Calculations on KRhS2 (space group P-3m1) with DFT-HSE06 yield a calculated minimum direct band gap of 2.507 eV.